Computed values

Formula; Space group; System; Theory; Remark; Result
Ti2WMoTe8; P-6m2; -; r²SCAN+rVV10; -; "a-axis length 3.639 Å; c 28.01 Å"
tetragonal Rb2ZrCl4Br2; I4/m, No. 87; In atom occupying a Zr lattice site (In_Zr), 1/4 substitution; LDA; doubtful; "total spin magnetic moment of the cell 0.429 Bohr magnetons; largest on-site spin moment 0.073 Bohr magnetons"
W6Ag; -; (110) thin film, film thickness ~8 Å, {521}-oriented with respect to the parent cubic axes, Ta in place of the outermost W; HSE06; doubtful: this k-mesh is coarse for a metal; electron work function 3.62 eV
tetragonal Ra2GeO4 (001); I4/mmm, No. 139; 6.7 Å thick layer; HSE12s; -; conduction band minimum below the vacuum level 0.80 eV
tetragonal ordered RuGe0.25Si0.75; P4/mmm, No. 123; Ga atom occupying a Ge lattice site (Ga_Ge), 1/4 substitution; PBEsol; doubtful; ΔE_sub -0.34 eV
Sc2GaAl3N6; P3m1; neutral Sc vacancy (site 1 of 2), 48-atom cell; sX-LDA; -; "calculated maximum gap around the Fermi energy 1.591 eV; calculated E_LUMO − E_HOMO 0.000 eV; total spin magnetic moment of the cell 2.998 Bohr magnetons; largest on-site spin moment 0.379 Bohr magnetons"
rhombohedral Ta4Mo (0001); R-3m, No. 166; 14.1 Å thick layer; LDA; -; electron work function 3.93 eV
tetragonal Ba2InO3F (100); P4/nmm, No. 129; 4.2 Å thick layer; MACE-MPA-0 (machine-learned potential); -; surface energy per unit area 0.61 J m⁻²
LaPtAl; Pnma; -; HSE06; -; average DOS within approximately ±0.4 eV of the Fermi level 0.416 states/eV per atom
VSn2; -; (0001) thin film, thickness ≈ 7 Å, Pb substituted for the outermost Sn; PBEsol+DMFT; -; calculated energy band gap 0.00 eV
tetragonal ordered Hf0.8Ti0.2Zn; P4/mmm, No. 123; -; PET-OMAD-S (machine-learned potential); -; ΔHf -0.23 eV/atom
TiVAs; P4/nmm; (100) surface, 10.6 Å film; vdW-DF2; -; average DOS within approximately ±0.2 eV of the Fermi level 0.829 states/eV per atom
ScS; P63/mmc; Y substituting for Sc, 1 in 18; optB88-vdW; doubtful: it includes the strain energy of another functional's geometry; ΔE_sub 0.08 eV
monoclinic MnPtNi4; P2/m, No. 10; -; rev-vdW-DF2; -; "average DOS within approximately ±0.4 eV of the Fermi level 1.258 states/eV per atom; spin polarization P close to the Fermi level -23.85 %; largest on-site spin moment 3.315 Bohr magnetons"
Ir2Ni3; R-3m; (10-11) surface, 9.1 Å film; LDA; -; magnetic moment per atom 0.26 Bohr magnetons per atom
monoclinic In4TeSe2S; Pm, No. 6; -; DD-RSH-CAM; -; "calculated maximum gap around the Fermi energy 1.215 eV; calculated E_LUMO − E_HOMO 1.215 eV"
Rb3KNa2Bi2; P3m1, trigonal; neutral K-on-Rb antisite defect (next to 4 Bi, 3 Na and 4 Rb), vs. pure elements, 32 atoms/cell; PET-OMat-S (machine-learned potential); -; formation energy -0.05 eV
AlB2NSb2; Cm; -; HISS; -; calculated energy band gap 0.00 eV
tetragonal ScAlGe (100); P4/nmm, No. 129; 15.4 Å thick layer; HISS; -; average DOS within approximately ±0.2 eV of the Fermi level 0.400 states/eV per atom
BaTa2O6; C2/m; W substituting for Ta, 1 in 12; DD-RSH-CAM; -; "calculated E_LUMO − E_HOMO 3.888 eV; total spin magnetic moment of the cell 1 Bohr magnetons; largest on-site spin moment 0.817 Bohr magnetons"
fergusonite GdNbO4; -; Ta atom occupying a Gd lattice site (Ta_Gd), 1/4 substitution; mBEEF; -; "total spin magnetic moment of the cell 21 Bohr magnetons; largest on-site spin moment 6.819 Bohr magnetons"
monoclinic Sc5GaN6; C2/m, No. 12; -; PBEsol; doubtful; effective mass of electrons 0.27 mₑ
GdB2; -; (11-20) thin film, thickness ≈ 8 Å, Sc substituted for the outermost Gd; HISS; -; electron work function 3.73 eV
RbI3; Pnma; (001) surface, 14.7 Å film; HSE06; -; valence band maximum below the vacuum level 6.72 eV